Simulation summary

1. Si (elemental silicon) [Fd-3m], V on Si's site at the 90° Shockley partial, Burgers vector 1/6⟨112⟩, line along ⟨110⟩, glide plane (111), core structure: glide set, with the double-period reconstruction, one defect per 15.4 Å of line: dielectric-dependent r2SCAN hybrid on r2SCAN geometries (remark: the same calculation in r2SCAN missed its lab check) defect–dislocation binding energy for q = -1, positive for attraction 0.91 eV
2. GaAs (gallium monoarsenide) [F-43m], Zn on Ga's site at the Ga core of the 90° Shockley partial, Burgers vector 1/6⟨112⟩, line along ⟨110⟩, glide plane (111), core structure: glide set, with the double-period reconstruction, one defect per 16.0 Å of line: r²SCAN (remark: this method missed its lab check in Si; includes the potential of a charged line, which depends on the cell) defect–dislocation binding energy at EF = EV + 0.21 eV, positive for attraction 0.68 eV, defect–dislocation binding energy at EF = EV + 0.82 eV, positive for attraction -0.05 eV
3. SiC (carborundum) [P63mc], interstitial Si at the Si core of the basal 30° Shockley partial, 4H polytype, Burgers vector 1/3⟨1-100⟩, line along ⟨11-20⟩, glide plane (0001), core structure: glide set, with its core atoms paired along the line, one defect per 12.3 Å of line: dielectric-dependent r2SCAN hybrid on r2SCAN geometries (remark: the same calculation in r2SCAN missed its lab check in Si) binding energy to the dislocation (positive = attractive) for a mid-gap Fermi level, charge state +1 at the core and +2 in the bulk 2.13 eV
4. GaN (gallium mononitride) [P63mc], Ti on Ga's site at the threading edge (a-type) dislocation, Burgers vector 1/3⟨11-20⟩, line along [0001], glide plane (1-100), core structure: 5/7 ring, one defect per 10.4 Å of line: r²SCAN (remark: this method missed its lab check in Si; the core shifts or is rebuilt, so it depends on the defects' spacing) defect–dislocation binding energy at EF = EV + 1.14 eV, positive for attraction 0.45 eV, defect–dislocation binding energy at EF = EV + 1.99 eV, positive for attraction 1.52 eV